1. glassy InGaZnO4, In atom (bonded to 6 O; 3.55 Å from the defect) at an O vacancy holding one H (charge +1; as H on metal; the missing O was bonded to 2 In, 1 Ga and 1 Zn; nearest metals In at 2.0 Å, Zn at 2.1 Å, Ga at 2.2 Å, In at 2.8 Å and Zn at 3.2 Å): r2SCAN (remark: not checked against measurements; a learned potential made the glass; without the cell's charged background, about 0.2 eV higher per unit of positive charge; with the core hole its sign may differ) initial-state In 1s core-level shift (CLS) from the mean In binding energy in the defect-free film 0.08 eV, initial-state indium 1s core-electron binding energy minus that of the same atom without the defect 0.10 eV